Calculated properties

DFT (r2SCAN) run on K4Cr5Se7S3 in Cm finished: ρ_calc = 3.99 g/cm³, signed distance to the hull of all other phases (positive above) = 17 meV per atom, crystal binding energy relative to isolated atoms = 3.60 eV/atom, electronic density of states at the Fermi level N(E_F) = 0.27 per eV per atom
DFT-PBE run on TiNb in Pm-3m finished: volume per atom = 17.4 A^3/atom
DFT (r2SCAN) run on Zr5MnGe3 in P-62m finished: largest atom-resolved magnetic moment = 3.47 μ_B, magnetic polarization J = 0.00 T, magnitude of the spin polarization at the Fermi level = 0.0 %
DFT (r2SCAN) run on Zr5Ga3 in P6_3/mcm finished: ρ_calc = 6.76 g/cm³, crystal binding energy relative to isolated atoms = 5.20 eV/atom, electronic density of states at the Fermi level N(E_F) = 0.63 per eV per atom
DFT-PBE run on CeRh in Cmcm finished: total magnetic moment per atom = 0.00 μ_B/atom
DFT (r2SCAN) run on SnGe2As2 in P-3m1 finished: computed electronic band gap = 0.00 eV
DFT (r2SCAN) run on Be2SiON2 in Cmc2_1 finished: ΔH_f = -1.90 eV/atom
HSE06, on r2SCAN+rVV10's cells run on KNaS2 in P6_3/mmc finished: pressure derivative of the HSE06 energy gap = 22.1 meV per GPa
r2SCAN+rVV10 run on SrCaAs in I4/mmm finished: ΔH_f = -1.16 eV/atom
DFT (r2SCAN) run on Ni6Ge2P in P-62m finished: ΔH_f = -0.38 eV/atom
r2SCAN+rVV10 run on Cs3W2Br9 in R3m finished: volume per atom = 32.4 A^3/atom
r2SCAN+D4 run on UOI in P4/nmm finished: total magnetic moment per atom = 0.00 μ_B/atom
DFT (r2SCAN) run on YNiTl in Pnma finished: total magnetic moment per atom = 0.00 μ_B/atom
DFT (r2SCAN) run on RbLi5Sb2 in R-3m finished: volume per atom = 23.2 A^3/atom
DFT-PBE run on Ni2VAl in Fm-3m finished: ρ_calc = 6.65 g/cm³, signed distance to the hull of all other phases (positive above) = 45 meV per atom, crystal binding energy relative to isolated atoms = 4.97 eV/atom, electronic density of states at the Fermi level N(E_F) = 0.92 per eV per atom
r2SCANh run on LiCu3S2 in Ibam finished: computed smallest direct gap = 1.95 eV, ρ_calc = 4.04 g/cm³, signed distance to the hull of all other phases (positive above) = 28 meV per atom